Formula & Symmetry & System & Method & Remark & Highest optical phonon frequency at Γ [cm⁻¹] \\
\hline
ZrAuZn2 & P4/mmm & - & HSE06 hybrid DFT & without LO-TO splitting & 219 \\
ordered Cs0.5Rb0.5HI2 & I422 & - & r2SCAN meta-GGA & doubtful: two programs disagree under PBEsol; without LO-TO splitting & 758 \\
TiPdCu & I4mm & - & PET-MAD-S 1.6 (machine-learned potential) & without LO-TO splitting & 240 \\
BaAu4Sb & F-43m & - & DFT (PBEsol) & without LO-TO splitting & 166 \\
CaLaPdZn2 & Imm2 & - & HSE06 hybrid DFT & without LO-TO splitting & 222 \\
Sc4AgAl3 & I4/mmm & - & DFT (PBEsol) & without LO-TO splitting & 315 \\
ordered Y3Al0.5Ga0.5Se2 & C2/m & +1.5% equibiaxial strain in (001) & r2SCAN meta-GGA & without LO-TO splitting & 302 \\
SnHfS2Se2 & P3m1 & on the lattice of SnPtS2Se2 & rVV10 & without LO-TO splitting & 321 \\